DFT results

Calculations on the dissociative attachment process e + SiHClBr → Br + SiHCl⁻ in the gas phase with CCSD(T)//ωB97X-D3(BJ) (remark: not checked against measurements) yield a reaction threshold energy from thermochemistry at 0 K of 1.45 eV.
Calculations on the gas-phase ion-pair formation e⁻ + TaCl5(NHMe2) → TaCl5⁻ + HNMe2⁺ + e⁻ with ωB97M-V//ωB97X-D3(BJ) (remark: not checked against measurements) yield a reaction threshold energy from thermochemistry at 0 K of 6.82 eV.
With PBE0-D3(BJ)//ωB97X-D3(BJ), we obtain for gas-phase SiH2⁺ production via e⁻ + SiH2(C2H4) → SiH2⁺ + C2H4 + 2e⁻ (remark: not checked against measurements) a reaction threshold energy from thermochemistry at 0 K of 11.09 eV.
Calculations on the gas-phase ion-pair formation e⁻ + SnEt3Cl → SnEt3⁺ + Cl⁻ + e⁻ with ωB97M-V//ωB97X-D3(BJ) (remark: not checked against measurements) yield a reaction threshold energy from thermochemistry at 0 K of 6.83 eV.